Computed values

We ran r2SCAN on Si in P21/m and found that its E_above_hull is 37 meV per atom, its cohesion energy is 4.63 eV per atom and its mass per unit volume is 2.25 g/cm³. Experiment gives Si (Fd-3m) a cohesive energy of 446 kJ/mol, or 4.62 eV per atom (enthalpy of atomisation at 298 K). Experiment gives Si (diamond, Fd-3m) a density of 2.32 g/cm³ (295 K).
When Li3CrU3S8 in R-3m is calculated with r2SCAN, the E_f is -1.62 eV per atom.
When Ag4Au7Ge in P-1 is calculated with r2SCAN, the ⟨q_Bader⟩(Ag) is 0.24 e, the ⟨q_Bader⟩(Au) is -0.22 e and the ⟨q_Bader⟩(Ge) is 0.60 e.
When LiMn4N4 in I4/m is calculated with r2SCAN, the magnetization M is 0.00 μ_B/atom.
We ran r2SCAN on Sr2PO3N in Pnma and found that its 3p-projected electron count per P site in the occupied bands is 1.1, its normalized first moment of the occupied P 3p projected density of states about the VBM is -5.34 eV, its 2p-projected electron count per O site in the occupied bands is 5.1, its normalized first moment of the occupied O 2p projected density of states about the VBM is -3.67 eV, its 2p-projected electron count per N site in the occupied bands is 4.6 and its normalized first moment of the occupied N 2p projected density of states about the VBM is -1.31 eV.
We ran r2SCAN on SrHfO3 (strontium hafnium oxide) in R-3 and found that its electric field gradient Vzz at Sr is 1.00 ×10²¹ V/m², its EFG asymmetry (Sr) is 0.00, its Sr NQCC (absolute value) is 7.41 MHz, its highest zero-field quadrupole resonance frequency of the Sr nuclei is 1.24 MHz, its electric field gradient Vzz at Hf is 3.71 ×10²¹ V/m² and its EFG asymmetry (Hf) is 0.00.
When Tl3ScPa2Te6 in C2/m is calculated with r2SCAN+rVV10, the E_f is -0.84 eV per atom.
We ran r2SCAN on La2Ni16Cu in R3m and found that its d(log moment)/d(log volume) is 1.24 and its bulk modulus −V(∂P/∂V) is 155 GPa.
We ran r2SCAN on Sc5Co2Pt in I4/mcm and found that its absolute value of the spin moment μS at the Sc site (SOC included) is 0.13 Bohr magnetons, its absolute value of the spin moment μS at the Co site (SOC included) is 0.64 Bohr magnetons and its total spin magnetic moment with spin-orbit coupling is 0.06 μB per formula unit.
We ran r2SCAN on WNi2Ir in I-4m2 and found that its CIE L* is 81, its CIE a* is 1, its color parameter b* is -3 and its CIELAB chroma C* is 3.
We ran r2SCAN shifted to the HSE06 gap on Ba3Lu2O5F2 in I4/mmm and found that its threshold energy for direct absorption of 1 per micrometer is 5.31 eV, its calculated optical absorption onset relative to Eg is 0.20 eV, its threshold energy for direct absorption of 10 per micrometer is 6.43 eV, its direct absorption coefficient at 589 nm is 0.00 per μm and its ideal PCE at 0.5 μm absorber thickness (direct transitions only) is 0.0 %.
We ran r2SCAN+rVV10 on SrAc2S4 in I-42d and found that its electric field gradient Vzz at S is -1.62 ×10²¹ V/m², its EFG asymmetry (S) is 0.74, its S NQCC (absolute value) is 2.71 MHz and its highest zero-field quadrupole resonance frequency of the S nuclei is 1.48 MHz.